crystal, case, method, remark, result
bare tungsten(110), "reaction SiH3(NSi2H6) → SiH2(NSi2H6)* + H* at a full inhibitor layer of aniline (bound by aniline → C6H6N* + ½ H2; 2.0 per nm²), 1.48 nm² supercell, gas pressure 10 Pa", transition-state theory on optB88-vdW//r2SCAN+rVV10, "not checked against measurements; from a constrained structure, not a true saddle; other bonds change too; with estimated vibrations", log10 of the reverse rate constant in s⁻¹ (250 °C) 11.5
AlN(0001) with 0.75 ML NH₂ + 0.25 ML NH₃ on the surface Al atoms, "reaction N-H* + MoCl5 → N-MoCl4* + HCl, 1.00 nm² supercell, gas pressure 10 Pa", transition-state theory on HSE06-D3(BJ)//r2SCAN+rVV10, "r2SCAN+rVV10 missed its lab check on sticking probabilities; a lower path may exist; a proton moves first, over the path's highest saddle; other bonds change too; the polar slab has an unscreened field", log10 of the reverse rate constant in s⁻¹ (250 °C) -5.3; log10 of the reaction probability per collision (250 °C) -2.7
bare Mo(110), "reaction C2H5S* → C2H5* + S* at a full inhibitor layer of ethanethiol (bound by EtSH → C2H5S* + ½ H2; 5.9 per nm²), 1.54 nm² cell", transition-state theory on optB88-vdW//r2SCAN+rVV10, r2SCAN+rVV10 missed its lab check on layers' densities and losses; the products may lie far above their lowest places, log10 of the reverse rate constant in s⁻¹ (250 °C) 9.2
amorphous SiO2 with 4.1 OH per nm², "reaction Ru(tmm)(CO)3 → Ru(tmm)(CO)2* + CO (Ru(tmm)(CO)3 = tricarbonyl(trimethylenemethane)ruthenium) at a full inhibitor layer of methanesulfonic acid (bound by MeSO3H + OH* → CH3SO3* + H2O; 3.4 per nm²), less one molecule per cell,, 1.45 nm² cell, gas at 10 Pa", transition-state theory on rev-vdW-DF2//r2SCAN+rVV10, "not checked against measurements; a product has no bond to the surface, and might desorb; one patch of a glass that a learned potential made; the slab has a lower form; with estimated vibrations", log10 of the reverse rate constant in s⁻¹ (250 °C) 11.9; Arrhenius activation energy of desorption of the gaseous product (250 °C) 0.24 eV; log10 of the rate constant of desorption of the gaseous product in s⁻¹ (250 °C) 12.8
a-HfO₂ with a surface OH coverage of 6.7 per nm², "reaction O-H* + Hf(OtBu)4 → O-Hf(OtBu)3* + tBuOH (Hf(OtBu)4 = tetrakis(tert-butoxo)hafnium) at a full inhibitor layer of butylphosphonic acid (bound by BuPO3H2 + OH* → PC4H10O3* + H2O; 3.3 per nm²), less one molecule per cell,, 1.19 nm² supercell, gas pressure 10 Pa", transition-state theory on ωB97M-V//r2SCAN+rVV10, "not checked against measurements; a surface atom is drawn up, over an unknown barrier; an unconfirmed saddle; one patch of a glass that a learned potential made; with estimated vibrations", log10 of the reverse rate constant in s⁻¹ (250 °C) 11.3; log10 of the reaction probability per collision (250 °C) -4.8
bare TiN(100) slab, "reaction MoO2Cl2 → MoO2Cl2* (between the inhibitors) at a full inhibitor layer of pivalic acid (bound by tBuCOOH → C5H9O2* + ½ H2; 3.9 per nm²), less one molecule per cell,, 1.78 nm² supercell, gas pressure 10 Pa", transition-state theory on optB88-vdW//r2SCAN+rVV10, "not checked against measurements; from a constrained structure, not a true saddle; the top may be a constrained point on the way into the layer; with estimated vibrations", log10 of the reverse rate constant in s⁻¹ (400 °C) -4.3; log10 of the reaction probability per collision (400 °C) -4.0
amorphous Si3N4 with 4.3 NH2 and 4.3 NH per nm², "reaction N-H* + HfCpCl3 → N-Hf(C5H5)Cl2* + HCl (HfCpCl3 = trichloro(cyclopentadienyl)hafnium), 1.16 nm² cell, gas at 10 Pa", transition-state theory on r2SCAN+rVV10, this method missed its lab check on sticking probabilities; its edge-sharing tetrahedra may be unusually reactive; one patch of a glass that a learned potential made; the adsorbed by-product has given its proton to another atom; the slab has a lower form, log10 of the reverse rate constant in s⁻¹ (250 °C) 11.2
amorphous MoO3 with 4.1 OH per nm² (a model of molybdenum's native oxide), "reaction MoF6 → MoF5* + F* (with one of the surface's OH pulled off it and onto the Mo, so that the unit has no bond to the surface), 1.46 nm² cell, gas at 10 Pa", transition-state theory on ωB97M-V//r2SCAN+rVV10, "r2SCAN+rVV10 missed its lab check on sticking probabilities; a product has no bond to the surface, and might desorb; from a constrained structure, not a true saddle; one patch of a glass that a learned potential made; with estimated vibrations", log10 of the reverse rate constant in s⁻¹ (250 °C) 6.1